- orthorhombic CaMgAl (Pmmn): r²SCAN DOS at the Fermi level 0.40 per eV per atom
- orthorhombic Sc3Zr2In3 (Immm): r²SCAN DOS at the Fermi level 0.65 per eV per atom
- monoclinic Zr2Cu7 (C2/m): r²SCAN DOS at the Fermi level 0.64 per eV per atom
- tetragonal Sc4Mg3Au (P4/mmm): r²SCAN DOS at the Fermi level 0.68 per eV per atom